{"compound": "6R-CaSi2", "space_group": "R-3m", "method": "r2SCAN", "reflectance (λ = 450 nm) [%]": 46, "reflectance (λ = 550 nm) [%]": 43, "reflectance (λ = 633 nm) [%]": 40, "reflectance (λ = 650 nm) [%]": 40}
{"compound": "Y3CuIn5", "space_group": "P-62m", "method": "r2SCAN", "reflectance (λ = 450 nm) [%]": 52, "reflectance (λ = 550 nm) [%]": 49, "reflectance (λ = 633 nm) [%]": 49, "reflectance (λ = 650 nm) [%]": 50}